Computed values

Formula	Symmetry	System	Method	Result
nickel scandium ruthenium telluride NiSc₂RuTe₂	I-42d	-	r²SCAN+rVV10	ρ_calc 7.17 g/cm³; decomposition energy (negative if stable) 83 meV atom⁻¹; cohesive energy per atom 5.06 eV atom⁻¹
MgSiAsP	I2₁2₁2₁	-	r²SCAN	E_f -0.47 eV atom⁻¹
tin tantalum nitride SnTaN₃	Cc	temperature: 300, grain: 50	Boltzmann equation in r²SCAN	average lattice thermal conductivity at 300 K from the Boltzmann transport equation with r2SCAN 10.44 W m-1 K-1; lattice contribution to the thermal conductivity κ_lat (300 K, 50 nm grains, r2SCAN) 4.5 W m-1 K-1
CaNbO₄H	P2₁	-	r²SCAN	highest piezoelectric coupling k² for thickness-longitudinal vibration 19.2 %; maximum longitudinal piezoelectric strain coefficient 34.0 pC/N; largest e_33 over all crystal orientations 3.44 C m⁻²; highest e31,f of a substrate-clamped film 3.98 C m⁻²; largest g_33 over all crystal orientations 78.8 mV m/N; maximum energy harvesting figure of merit e31,f²/ε 46.1 GPa
rubidium palladium arsenide Rb₂PdAs₂	Cmcm	-	r²SCAN+rVV10	magnetic moment 0.00 μ_B/atom
calcium gallium phosphide CaGa₂P₂	P6₃/mmc	-	r²SCAN	computed Kane energy at the minimum direct band gap 3.22 eV
Sr₃TeO₄Br₂	Amm2	-	r²SCAN	high-frequency dielectric constant ε_∞ (r2SCAN) 3.44
intermetallic PdPtSn₄	P4/mmm	-	r²SCAN	electrical resistivity due to phonon scattering at 300 K in the direction of highest conductivity, calculated with r²SCAN 11.01 uOhm cm; resistivity ratio of the least conductive to the most conductive direction at the r2SCAN level 1.12; phonon-limited resistivity at 77 K from the Ziman formula (r2SCAN) 2.46 uOhm cm; temperature coefficient of the phonon-limited resistivity at 300 K in r2SCAN 0.34 % per K; Drude transport lifetime τ_tr at T = 300 K 11.6 fs; unscreened plasma frequency ω_p from the r²SCAN functional 5.96 eV
Hf2NbTe2	I4/mmm	-	vdW-DF3-opt2	E_f -0.58 eV atom⁻¹
Ag3MoO3F3	R3	-	r²SCAN	ρ_calc 6.28 g/cm³; decomposition energy (negative if stable) -28 meV atom⁻¹; cohesive energy per atom 4.12 eV atom⁻¹
nickel manganese oxide Ni₃MnO₄	Cmmm	-	derived from harmonic phonons (r²SCAN+U, with PBE+U's Born charges)	r2SCAN+U lattice heat capacity per unit volume at 298 K in the harmonic approximation 3.55 MJ/(m³·K)
Y₃Sb₅O₁₂	I-43m	-	HSE	computed bandgap 4.24 eV
ClO₂PF₆	Cmm2	-	HSE	computed bandgap 3.76 eV
MoHg₂Te₂O₈	C2/c	-	HSE06, of the electrons alone, at long wavelengths	birefringence Δn 0.244; refractive index n 1.740
CsRbPd2Te4	R-3m	-	r²SCAN+rVV10	volume 31.4 Å³ per atom
YNi4B	P6/mmm	-	r²SCAN+rVV10	ρ_calc 7.69 g/cm³; decomposition energy (negative if stable) -32 meV atom⁻¹; cohesive energy per atom 5.51 eV atom⁻¹; density of states at the Fermi energy 0.38 per eV per atom
thallium barium tantalum oxide TlBa₂TaO₆	I4/m	-	r²SCAN	E_f -2.68 eV atom⁻¹
magnesium copper arsenide MgCuAs	P4/nmm	-	r²SCAN with spin-orbit coupling	signed inversion gap at the r2SCAN level (positive if normal, negative if inverted) 0.06 eV
GaAsO₄	C222₁	-	HSE	computed bandgap 5.41 eV
strontium zinc tungsten nitride Sr₂ZnWN₄	I-4	-	r²SCAN	volume 15.7 Å³ per atom
rubidium magnesium aluminum fluoride RbMgAlF₆	Imma	-	r²SCAN+rVV10	magnetic moment 0.00 μ_B/atom
zinc manganese oxide ZnMnO₂	Pmc2₁	-	r²SCAN+U	ρ_calc 5.03 g/cm³; decomposition energy (negative if stable) 10 meV atom⁻¹
Mg₄K₄H₃F₉	Pm-3n	-	r²SCAN	volume 12.7 Å³ per atom
intermetallic WAl₁₂	Im-3	-	r²SCAN	spin polarization of the current (negative for minority spin) 0.0 %; min. plasma freq. over all directions 3.57 eV; ω_p (maximum over directions) 3.57 eV; ρλ product 23.5 10⁻¹⁶ Ω m²; resistivity–mean free path product along the most favorable axis 23.5 10⁻¹⁶ Ω m²; (ρλ)_max (worst axis) 23.5 10⁻¹⁶ Ω m²
BiBr₂F	Pmmn	-	HSE06+D3	volume 25.5 Å³ per atom
Chevrel-phase Mo₆YS₈	-	-	r²SCAN, from the Fermi surface	average plasma frequency 1.48 eV
AuSb8	P-3m1	-	r²SCAN	average C_abs/V of a small sphere in water (λ = 700–1350 nm) 1.6 μm² per μm³; average C_abs/V of a small sphere in water (λ = 400–700 nm) 6.0 μm² per μm³
Hf2Nb4Ag	I4/mmm	-	anisotropic Eliashberg theory in PBEsol	superconducting critical temperature T_c (anisotropic Migdal–Eliashberg) 7.9 K
radium zirconium sulfide RaZr₄S₈	R-3m	-	r²SCAN	volume 28.0 Å³ per atom
MgAl6Si4	R-3c	-	r²SCAN	E_f 0.27 eV atom⁻¹
strontium bismuth vanadium oxide Sr₂BiVO₆	Cmc2₁	-	r²SCAN	volume 16.5 Å³ per atom
TcTiHg₃O₃F₇	Pc	-	r²SCAN with independent particles and HSE06's gap, at 589 nm	optical birefringence at λ = 589 nm (provided ħω is below the direct bandgap) 1.412; refractive index n at 589 nm (below the direct band gap) 2.75